Calculated properties

1. one gallium atom on an unsupported, defect-free monolayer of 1T-PtS2, at its final position after adsorption: r²SCAN+rVV10 (remark: the spin state depends on the k-mesh) Hirshfeld moment of Ga 0.08 μB, net spin moment 1 μB
2. one Ga atom on free-standing monolayer 1T-ZrS2 with one S vacancy in the upper face, where it lands from below: r²SCAN+rVV10 (remark: the spin state depends on the k-mesh) Hirshfeld moment of Ga 0.00 μB, net spin moment 1 μB